DFT results

Q: What does r2SCAN give for hexagonal WMo$_3$C$_4$ (P6$_3$/mmc)?
A: The cell volume per atom is 11 Å³ per atom.